First-principles data

When an Al<sub>2</sub>RhNb(110) slab (#123) (film thickness 6.2 Å) is calculated with HSE06 hybrid DFT, the near-Fermi-level density of states (DOS, window half-width ≈ 0.2 eV) is 0.563 states/eV per atom. We ran r2SCAN+SOC on AlMoWTi (#216) and found that its near-Fermi-level density of states (DOS, window half-width ≈ 0.2 eV) is 1.037 states/eV per atom and its mean carrier speed at the Fermi energy is 2.447 10⁵ m/s. When an InAu(001) slab (#63) (film thickness 12.8 Å) is calculated with HSE06 hybrid DFT (remark: doubtful), the near-Fermi-level density of states (DOS, window half-width ≈ 0.2 eV) is 0.328 states/eV per atom. We ran HSE06 hybrid DFT on an Al<sub>3</sub>Cu<sub>7</sub>(110) slab (#12) (film thickness 7.1 Å) and found that its near-Fermi-level density of states (DOS, window half-width ≈ 0.2 eV) is 0.217 states/eV per atom.